According to DFT (PBEsol), hexagonal WN (P63mc) (+1.5% shear strain between [0001] and [1-100]) has an electronic DOS in a window of about ±0.2 eV centered on the Fermi energy of 0.672 states/eV per atom, a ⟨v_F⟩ of 3.962 10⁵ m/s, a strain energy E_s of 0.535 meV/atom and a shear stress component of 0.943 GPa.

At the LAK level, hexagonal CoP (P-6m2) shows an electronic DOS in a window of about ±0.2 eV centered on the Fermi energy of 0.719 states/eV per atom and a ⟨v_F⟩ of 3.808 10⁵ m/s.

According to LDA (VWN), monoclinic WPtSe2Te2 (P2/m) (remark: doubtful: the average over energy may be far from the value at the Fermi level itself, and can even change the other way) has an electronic DOS in a window of about ±0.2 eV centered on the Fermi energy of 0.606 states/eV per atom.

According to DFT (r2SCAN), orthorhombic RuIrAg2Al5 (Pmm2) has an electronic DOS in a window of about ±0.2 eV centered on the Fermi energy of 0.529 states/eV per atom, a spin polarization near E_F of -25.55 % and a largest local spin magnetic moment μ_spin of 1.479 μ_B.

According to DFT (LDA), cubic Zn2Pb (Fd-3m) has an electronic DOS in a window of about ±0.2 eV centered on the Fermi energy of 0.421 states/eV per atom.

At the DFT (r2SCAN) level, AlCu (R-3m) shows an electronic DOS in a window of about ±0.2 eV centered on the Fermi energy of 0.311 states/eV per atom and a ⟨v_F⟩ of 9.537 10⁵ m/s.

At the DFT (LDA) level, tetragonal CdSn3O4 (P4mm) shows an electronic DOS in a window of about ±0.2 eV centered on the Fermi energy of 0.077 states/eV per atom.

According to RPBE, tetragonal Ga3SbS4 (I4/mmm) (-4.5% biaxial strain in the (001) plane, other dimensions held) (remark: doubtful) has an electronic DOS in a window of about ±0.2 eV centered on the Fermi energy of 0.418 states/eV per atom.

According to DFT (LDA), tetragonal Li2BiNbO6 (P4/m) has an electronic DOS in a window of about ±0.2 eV centered on the Fermi energy of 0.021 states/eV per atom.

At the DFT (PBEsol) level, monoclinic MgCd2 (C2/m) (+2% biaxial strain in the (001) plane) shows an electronic DOS in a window of about ±0.2 eV centered on the Fermi energy of 0.299 states/eV per atom, a strain energy E_s of 3.645 meV/atom and an average of the two in-plane principal stresses (tension taken as positive) of 1.560 GPa.

According to DFT (PBE), MoReSe4 (P-6m2) (at 2 GPa) has an electronic DOS in a window of about ±0.2 eV centered on the Fermi energy of 0.504 states/eV per atom.

According to DFT (PBEsol), orthorhombic MgCo3O4 (Pmm2) (at 10 GPa) has an electronic DOS in a window of about ±0.2 eV centered on the Fermi energy of 0.624 states/eV per atom, a spin polarization near E_F of 8.38 % and a largest local spin magnetic moment μ_spin of 1.804 μ_B.